O3-sodium cobalt oxide | r²SCAN | G-modulus: 105 GPa | elastic modulus (E): 258 GPa
AlSbO4 in I41md | r²SCAN | G-modulus: 131 GPa | elastic modulus (E): 328 GPa
strain-free W–10%Re | PBE in a virtual crystal | modulus of elasticity in shear: 153 GPa | tetragonal shear constant C′: 159 GPa | lattice friction stress at 0 K: 1.38 GPa
Nb3Ru2CuSn3 in Imm2 | r²SCAN | G-modulus: 66 GPa | elastic modulus (E): 173 GPa